First-principles data

formula; space group; theory; formation energy from the elements [eV/atom]
CrTi3C2N2; #156; r2SCAN+rVV10; -0.87